DFT results

Si dangling bond (backed by three O) with added O near the interface of SiO2 on Si0.5Ge0.5(001) strained to Si, d_int = 3.2 Å (in a-SiO2, from interface #2) by r²SCAN (remark: one site in one model; shallow levels aren't counted; a lower structure may be missing; the passivant also bonds to other atoms) → stable charge from the valence band maximum to the conduction band minimum of Si0.5Ge0.5 -1 e